DFT results

(101)-oriented alpha-cristobalite SiO$_2$ with a silanol number of 4.9 OH/nm2 (all single silanols), reaction Al-O-H* + ZrCl4 → Al-O-ZrCl3* + HCl (next cycle's ligand exchange; following O-H* + AlMe3 → O-AlMe2* + CH4 and then O-AlMe2* + H2O → O-AlMe(OH)* + CH4 and then O-AlMe(OH)* + H2O → O-Al(OH)2* + CH4; the grafted Al is bonded to one O and one OH of the surface), periodic cell with a 1.63 nm² cross section | HSE06-D3(BJ)//r²SCAN+rVV10 (remark: not checked against measurements; the starting surface has a lower form) | adsorption energy prior to reaction (negative values indicate binding): -1.81 eV | overall reaction energy ΔE (isolated reactants → isolated products): -0.61 eV | net energy change from isolated reactants to isolated products at the most favorable site examined: -0.78 eV | reaction energy from isolated reactants to adsorbed products (before desorption): -1.01 eV | gaseous product desorption energy: 0.39 eV